Simulation summary

Compound, Space group, Case, Functional, Remark, Result
gaseous Ru(allyl)Cl(CO)⁺, -, "doublet, cation of: (allyl)(carbonyl)chlororuthenium", ωB97X-D3(BJ), -, shortest distance from the central ruthenium atom to a ligand carbon atom 1.850 Å; longest Ru–C distance from the central atom to a ligand 2.225 Å; Ru–Cl separation 2.191 Å; C-Ru-Cl bond angle 92 degrees; C-Ru-allyl angle 98 degrees; Cl-Ru-allyl angle 153 degrees
WF₆ adsorbed on a bare CoSi₂(111) slab with a Si-Co-Si surface trilayer, -, 0.91 intact molecules per nm², rev-vdW-DF2, "not checked against measurements; at best metastable, as a reacted form is lower in r2SCAN+rVV10", adsorbate binding energy Eb (more negative = stronger binding) -0.26 eV
aqueous oxidation of the Si-B bond of Si(OH)3-BH3⁻ (a cluster model of boron-doped silicon) by H2O2, -, "single-step oxidation in 1 M etchant, 3 extra water molecules treated explicitly", PBE0-D3(BJ)/SMD//B3LYP-D4, this method missed its lab check, "Gibbs free energy of the reactant complex relative to the separated reactants at 25 °C 11.5 kJ/mol; Gibbs energy of the transition state relative to the separated reactants (Si-O forms, B-O forms, Si-B breaks, O-O breaks and H transfer, 25 °C) 117.9 kJ/mol; ΔG of the product complex vs. separated reactants (25 °C) -466.8 kJ/mol"
t-HfO₂:Ni (P42/nmc) with 9.38% Ni on the cation sublattice and 4.69% charge-compensating V_O on the O sublattice, -, "unstressed, disorder represented by a single Hf₂₉Ni₃O₆₁ quasirandom cell", DFT-HSE06, "not checked against measurements; the tetragonal cell is distorted, and is tetragonal only on average", short lattice constant of the pseudocubic cell 5.074 Å; intermediate pseudocubic lattice parameter 5.076 Å; largest of the three pseudocubic cell lengths 5.084 Å
Σ41 (540)[001] symmetric tilt grain boundary in fcc Ag, -, -, DFT-r2SCAN, this method missed its lab check; a lower structure may exist; may depend on the cell's size, "GB energy 0.335 J/m^2; excess volume divided by interface area, δV 0.19 Å"
a-Al₂O₃ with a surface OH coverage of 7.2 per nm², -, "reaction OH* + CF3COOH → O2CCF3* + H2O, surface cell area 1.11 nm², p = 10 Pa", transition-state theory on optB88-vdW//r²SCAN+rVV10, r2SCAN+rVV10 missed its lab check on sticking probabilities; no saddle was found; one patch of a glass that a learned potential made; the slab has a lower form; with estimated vibrations, "log10(r_net / s⁻¹) per site at 150 °C, competing reactions neglected 1.2; log10(r_net / s⁻¹) per site at 250 °C, competing reactions neglected 1.2; log10(r_net / s⁻¹) per site at 350 °C, competing reactions neglected 1.3; log10(r_net / s⁻¹) per site at 450 °C, competing reactions neglected 1.4"
MgCp2 adsorbed on bare rutile TiO2(110), -, "coverage 0.87 per nm², intact", r²SCAN+rVV10, "partly dissociated, with a bond stretched by over 18%", "Bader charge on the adsorbate (net, positive for electron loss) 0.44 e; VL shift upon adsorption -0.57 eV"
bare TiN(100), -, "reaction Ru(tmm)(CO)3 → C7H5O3Ru* + H* (by C-H scission, with the H going to the surface's N; Ru(tmm)(CO)3 = tricarbonyl(trimethylenemethane)ruthenium), 1.16 nm² cell", r²SCAN+rVV10, -, dTS(H–N) of the bond formed in the reaction 1.27 Å; C–H separation at the saddle point for the bond that breaks 1.54 Å; lower bound on the imaginary frequency of the transition state 1304 1/cm
ScF₃ (100) facet at its site of sixfold coordination, -, cell area 1.62 nm², r²SCAN+rVV10, -, "vacuum-referenced valence-band maximum (VBM) of the slab -10.08 eV; lowest unoccupied state of the slab, referenced to the vacuum level -4.12 eV"
"single gold adatom at the B-type step edge, with its triangular microfacet, on copper (111)", -, -, transition-state theory on r²SCAN+rVV10, this method missed its lab check on barriers, step-edge diffusion hop rate per path along the lower side of the step at 25 °C 43000 s⁻¹; step-edge diffusion hop rate per path along the lower side of the step at 100 °C 1.4e+06 s⁻¹; step-edge diffusion hop rate per path along the lower side of the step at 250 °C 7.6e+07 s⁻¹; step-edge diffusion hop rate per path along the lower side of the step at 400 °C 6.9e+08 s⁻¹
amorphous InGaZnO₄ quenched at 270 K/ps, -, "Zn atom (bonded to 4 O at 1.87 to 2.10 Å), defect-free quenched configuration #3", HSE06 on r²SCAN geometries, such values missed their lab check; a learned potential made the glass, QCC C_Q for Zn-67 23.1 MHz
gas-phase dissociative ionization e⁻ + 2-C4F6 → CF3CC⁺ (rearranged) + CF3 + 2 e⁻, -, parent molecule: hexafluoro-2-butyne, ωB97M-V//ωB97X-D3(BJ), -, thermochemical threshold Eth(0 K) 15.27 eV
AlMe2(OiPr) adsorbed on bare Rh(111), -, 1.01 intact molecules per nm², r²SCAN+rVV10, "partly dissociated, with a bond stretched by over 18%; at best metastable, as a reacted form is lower in r2SCAN+rVV10", "Bader charge on the adsorbate (net, positive for electron loss) 0.52 e; work function change upon adsorption -0.89 eV"
electron-impact polar dissociation of FeI gas to I⁻ + Fe⁺, -, -, ωB97M-V//ωB97X-D3(BJ), not checked against measurements; a ground state's spin is unsure, thermochemical threshold Eth(0 K) 7.08 eV
CH₂CHCCH adsorbate on the aluminum-terminated (001) face of θ-CuAl₂, -, -, optB88-vdW//rev-vdW-DF2, the same calculation in rev-vdW-DF2 missed its lab check on binding energies, "ΔG_ads (harmonic approximation, 200 °C, 10 Pa) -1.28 eV; ΔG_ads (harmonic approximation, 300 °C, 10 Pa) -0.98 eV; ΔG_ads (harmonic approximation, 400 °C, 10 Pa) -0.68 eV"
clean Ru(0001), -, "reaction HfCpCl3 → Hf(C5H5)Cl2* + Cl* (HfCpCl3 = trichloro(cyclopentadienyl)hafnium), supercell area of 1.01 nm²", RPBE//r²SCAN+rVV10, r2SCAN+rVV10 missed its lab check on barriers; the adsorbed molecule has a nearly broken bond, reaction barrier from the adsorbed state 0.37 eV
Al₂SiO₅ in the amorphous state, -, "reaction Si-O + H2O → Si-OH + H-O of one molecule with one Si-O bond, at one 1.57 Å bond picked for a low transition state, with the attacked Si bonded to 4 O, and the leaving O to 1 Si and 1 Al at an angle of 147° to the bond, in the product", r²SCAN+rVV10, a learned potential made the glass; other bonds change too; the attacked bond doesn't fully break, QTAIM charge of the attacked Si center 3.24 e; Bader charge on the leaving O atom -1.53 e; QTAIM charge of the molecule's O atom -1.48 e; partial charge (Bader) on the transferred H 0.67 e
free-standing (0001) film of 4 cation layers cut from hexagonal (P-3m1) La2O3, -, "indices referred to a 3.9 × 3.9 × 6.1 Å cell, in-plane lattice parameters optimized, as-cut areas used, clean surfaces", one-shot HSE06 on r²SCAN+rVV10 orbitals and geometries, not checked against measurements, E_surf (mean of both faces) 0.64 J/m^2; energy relative to the bulk hexagonal (P-3m1) phase 267.8 meV per cation
beta-ZrSi, #63, "(101)-oriented single crystal, current direction [10-1], completely diffuse boundary scattering at the surfaces", r²SCAN + a Boltzmann size-effect model, not checked against measurements; its bulk resistivity comes from a calculation that missed its lab check, "295 K resistivity of a square nanowire, 5 nm × 5 nm cross-section 46.9 uOhm cm; 295 K resistivity of a square nanowire, 10 nm × 10 nm cross-section 30.3 uOhm cm; 295 K resistivity of a square nanowire, 20 nm × 20 nm cross-section 21.5 uOhm cm"
"I atom transfer from adsorbed SiI₂CH₃ to the Si-terminated (112) surface of tetragonal WSi₂, leaving SiICH₃*", -, -, harmonic transition-state theory on rev-vdW-DF2, this method missed its lab check on barriers, "log10 of the forward rate coefficient in s⁻¹ at 200 °C 8.7; log10 of the forward rate coefficient in s⁻¹ at 300 °C 9.4; log10 of the forward rate coefficient in s⁻¹ at 400 °C 9.8; log10 of the site-normalized backward rate constant in s⁻¹ at unit coverages, 300 °C 5.3"
gas-phase dissociation RhH(chd)⁻ → RhH⁻ + chd, -, "chd: 1,3-cyclohexadiene", ωB97M-V//ωB97X-D3(BJ), not checked against measurements, ΔE of dissociation at 0 K 1.93 eV
monoclinic (P21/c) HfO2 with Ba on 3.12% of the cation sites and compensating vacancies on 1.56% of the O sites, -, "clamped to the polar phase's (111) plane at +1% biaxial strain, in its own lowest orientation, one quasi-random Hf31BaO63 cell", r²SCAN+rVV10, not checked against measurements, energy referenced to the polar Pca21 film 27.1 meV per formula unit
gas-phase ion-pair formation e⁻ + SiMe3(O2CH) → SiMe3⁺ + O2CH⁻ + e⁻, -, -, B2GP-PLYP-D3(BJ)//ωB97X-D3(BJ), not checked against measurements, thermochemical threshold Eth(0 K) 8.06 eV
Al vacancy on the Lu-terminated (100) surface of C15 Al₂Lu, -, "ideal bulk truncation, energetically most favorable termination", PBEsol + transition-state theory with r²SCAN vibrations, the same calculation in r2SCAN missed its lab check on pure metals' adatoms; its lowest form is Lu vacancy plus Lu on Al's site; this ideal face wouldn't be stable in equilibrium, log10 defect diff. coeff. (cm²/s) at 300 °C (slower of two orthogonal in-plane axes) -19.6; log10 of the surface mass-transport diffusivity δD (cm³/s) at 100 °C along the slower of two perpendicular surface axes of the stoichiometric crystal -43.5; log10 of the surface mass-transport diffusivity δD (cm³/s) at 300 °C along the slower of two perpendicular surface axes of the stoichiometric crystal -31.3; log10 of the surface mass-transport diffusivity δD (cm³/s) at 400 °C along the slower of two perpendicular surface axes of the stoichiometric crystal -28.0